First-principles data

Formula & Symmetry & Theory & Result \\
\hline
rhombohedral Si$_{19}$Te$_8$ & #161 & DFT-HSE06 & calculated minimum direct band gap 1.44 eV; calculated E$_g$^SOC 1.31 eV \\
Ag2AlBO4 & I-4 & DFT-HSE06 & calculated minimum direct band gap 2.87 eV; calculated E$_g$^SOC 2.44 eV; crystal density 6.05 g/cm³; decomposition energy (negative if stable) 66 meV atom⁻¹ \\
tetragonal ordered Hg$_{0.5}$Cd$_{0.5}$Se & #115 & DFT-HSE06 & calculated minimum direct band gap 0.64 eV; calculated E$_g$^SOC 0.52 eV \\
cubic ordered K$_{0.75}$Na$_{0.25}$H & #221 & DFT-HSE06 & calculated minimum direct band gap 3.25 eV \\